{"compound": "MgO", "space_group": "Fm-3m", "system": "carbon-on-oxygen substitution, charge +2, spin 1, about C2v symmetry, nucleus: O with 6 Mg at 1.92 to 2.16 Å, 3.11 Å from the atom with the most spin, mean of 2 alike", "method": "PBEsol on HSE06 geometries", "remark": "this charge is never the stable one", "isotropic ¹⁷O hyperfine coupling a [MHz]": -2.90, "axial ¹⁷O hyperfine coupling b (A∥ = a + 2b) [MHz]": -2.20, "quadrupole coupling eQVzz/h of ¹⁷O [MHz]": -0.56, "net spin on the atom (in its Voronoi cell) [electrons]": 0.025}
{"compound": "bixbyite In2O3", "space_group": "Ia-3", "system": "Ge on In's site next to interstitial F, charge +1, spin 1/2, on the In site with 6 O at a mean 2.18 Å, about C1 symmetry, nucleus: O with 1 Ge at 2.00 Å and 3 In at 2.21 to 2.28 Å, 2.38 Å from the atom with the most spin", "method": "PBEsol on HSE06 geometries", "remark": "a lower, rearranged state exists", "isotropic ¹⁷O hyperfine coupling a [MHz]": -17.4, "axial ¹⁷O hyperfine coupling b (A∥ = a + 2b) [MHz]": -29.8, "quadrupole coupling eQVzz/h of ¹⁷O [MHz]": -2.80, "net spin on the atom (in its Voronoi cell) [electrons]": 0.184}
{"compound": "α-quartz O2Si", "system": "iron-on-silicon substitution, charge +1, spin 3/2, about C2 symmetry, nucleus: O with 2 Si at 1.60 to 1.63 Å, 4.22 Å from the atom with the most spin, mean of 2 alike, the higher in isotropic coupling's size of 2 such", "method": "HSE", "isotropic ¹⁷O hyperfine coupling a [MHz]": 0.76, "axial ¹⁷O hyperfine coupling b (A∥ = a + 2b) [MHz]": 0.62, "quadrupole coupling eQVzz/h of ¹⁷O [MHz]": -5.46, "field-gradient asymmetry η": 0.23, "net spin on the atom (in its Voronoi cell) [electrons]": -0.009, "net p spin on the atom (in its PAW sphere) [electrons]": -0.009}
{"compound": "o-HfO2", "space_group": "Pca2_1", "system": "carbon-on-oxygen substitution, charge +3, spin 1/2, on the O site with 4 Hf at a mean 2.18 Å, about C1 symmetry, nucleus: O with 1 C at 1.39 Å and 3 Hf at 2.18 to 2.32 Å, 1.39 Å from the atom with the most spin", "method": "HSE", "remark": "the electron may be partly the host's own", "isotropic ¹⁷O hyperfine coupling a [MHz]": -11.8, "axial ¹⁷O hyperfine coupling b (A∥ = a + 2b) [MHz]": -14.6, "quadrupole coupling eQVzz/h of ¹⁷O [MHz]": -6.73, "field-gradient asymmetry η": 0.31, "net spin on the atom (in its Voronoi cell) [electrons]": 0.086, "net s spin on the atom (in its PAW sphere) [electrons]": 0.002}
{"compound": "wurtzite OZn", "space_group": "P6_3mc", "system": "zinc vacancy defect neighboring a copper-on-zinc substitution, charge +1, spin 2, about C1 symmetry, nucleus: O with 1 Cu at 1.94 Å and 3 Zn at 1.94 to 2.01 Å, 1.94 Å from the atom with the most spin", "method": "PBEsol on HSE06 geometries", "remark": "the ground state is unsure; sensitive to the k-mesh", "isotropic ¹⁷O hyperfine coupling a [MHz]": -3.89, "axial ¹⁷O hyperfine coupling b (A∥ = a + 2b) [MHz]": 1.07, "quadrupole coupling eQVzz/h of ¹⁷O [MHz]": 0.52, "net spin on the atom (in its Voronoi cell) [electrons]": 0.162}
{"compound": "GaInO4Zn", "space_group": "P2/m", "system": "nitrogen-on-oxygen substitution neighboring a lithium-on-zinc substitution, Ga and Zn ordered in rows, charge -1, spin 1/2, on the O site with 2 Ga and 2 Zn at a mean 2.03 Å, about Cs symmetry, nucleus: O with 1 Ga at 2.00 Å and 3 In at 2.19 to 2.21 Å, 2.79 Å from the atom with the most spin, mean of 2 alike", "method": "DD-PBE0 on HSE06 geometries", "isotropic ¹⁷O hyperfine coupling a [MHz]": -7.99, "axial ¹⁷O hyperfine coupling b (A∥ = a + 2b) [MHz]": -4.16, "quadrupole coupling eQVzz/h of ¹⁷O [MHz]": -1.04, "net spin on the atom (in its Voronoi cell) [electrons]": 0.022}
{"compound": "α-Al2O3", "space_group": "R-3c", "system": "oxygen vacancy defect, charge +1, spin 1/2, about C2 symmetry, nucleus: O with 4 Al at 1.84 to 1.98 Å, 1.84 Å from the atom with the most spin, mean of 2 alike", "method": "r2SCAN on HSE06 geometries", "remark": "in a test radical the isotropic part was over 25% off the all-electron value", "isotropic ¹⁷O hyperfine coupling a [MHz]": -11.8, "axial ¹⁷O hyperfine coupling b (A∥ = a + 2b) [MHz]": -2.93}